Computed values

Calculations on the reaction Mo(CH2CHCH2)Cp(CO)2* → Mo(cyclo[CCHCHCHCH])(CH2CHCH2)(CO)2* + H* on Mo(111) with harmonic transition-state theory on optB88-vdW//rev-vdW-DF2 (remark: the same calculation in rev-vdW-DF2 missed its lab check on barriers) yield a log10(k_f/s⁻¹) at 200 °C of 9.6, a log10(k_f/s⁻¹) at 300 °C of 10.5, a log10(k_f/s⁻¹) at 400 °C of 11.1, a log10 of the reverse reaction rate per site in s⁻¹ at unit coverages and 300 °C of -0.7 and a log10 of the reactive sticking coefficient at 300 °C of 0.0.
Calculations on the reaction Ru(EtCp)(dmpd)* → Ru(dmpd)* + (EtCp)* on Ru(0001) precovered with 5.0 H per nm² (1.59 nm² cell, dmpd: 2,4-dimethylpentadienyl) with harmonic transition-state theory on optB88-vdW//rev-vdW-DF2 (remark: the same calculation in rev-vdW-DF2 missed its lab check on clean surfaces' barriers; the search may have missed a lower arrangement of the layer; DFT didn't follow the whole path; the saddle is mainly another motion than the bond's breaking; may be too fast, as any rise to the separated fragments isn't counted) yield a log10(k_f/s⁻¹) at 200 °C of 2.2, a log10(k_f/s⁻¹) at 300 °C of 4.1 and a log10(k_f/s⁻¹) at 400 °C of 5.5.